DFT results

compound	space group	theory	volume [Å³/atom]
orthorhombic Ba2VAs3	Pnma, #62	r2SCAN	30
Ca7BeMn8Te8O48	P1	r²SCAN+U	12
orthorhombic K2ZnH2Te	Pmmn, #59	r²SCAN+rVV10	25
rhombohedral BaSnF6	R-3, #148	rev-vdW-DF2	15
orthorhombic Cu2GaS3	Imm2, #44	r2SCAN	18
BaVO3	P1	r²SCAN+U	13
rhombohedral Cs4NaSnWO3F9	R3m, #160	r2SCAN	18
cubic MgRhIn2	Fm-3m, #225	r²SCAN+rVV10	18
trigonal PdZr4Te8	P-3m1, #164	r2SCAN	29
tetragonal Fe2OsAl2	I4/mmm, #139	r2SCAN	13
orthorhombic Co2MnN3	Imm2, #44	r2SCAN	10
monoclinic InSe	C2/m, #12	r²SCAN+rVV10	29
orthorhombic NiHg3	Cmmm, #65	r2SCAN	21
W5Si6	I4/mmm	r2SCAN	14
orthorhombic CuBS2	Pca21, #29	r2SCAN	14
GaTi2GeTe2	P-4m2	r2SCAN	22
tetragonal ScPd7	I4/mmm, #139	r2SCAN	15
Mn3ScN4	I4/mmm	r2SCAN	10
triclinic Ba8Pd8O23	P-1, #2	r2SCAN	15
rhombohedral Sr6LaPd17	R3m, #160	r2SCAN	20
CaLaNiTaO6	P21	r²SCAN+U	12
orthorhombic NaCa7Cu6O12Cl4	Amm2, #38	r²SCAN+rVV10	13
monoclinic BiScO4	P2/c, #13	r²SCAN+rVV10	13
monoclinic LiRh5In4	C2/m, #12	PBEsol	16